Computed values

Calculations on ZnK₆S₄ in P6₃mc, no. 186 (+1.5% uniaxial deformation along [112̄0], cell otherwise fixed) with DFT (PBE) yield an effective mass of electrons of 0.35 m0.
With optB88-vdW, we obtain for SbI₃Cl₈ in P1̄, no. 2 (+1% [100] uniaxial strain) (remark: doubtful) an effective mass of electrons of 2.23 m0.
Calculations on GeSi2O6 in C222 (+2% uniaxial strain along [001]) with DFT (PBEsol) yield an effective mass of electrons of 0.54 m0.
Calculations on InGa3Al2N6 in P3m1 (+1.5% biaxial strain in the (0001) plane) with PBE+D4 yield an effective mass of electrons of 0.17 m0.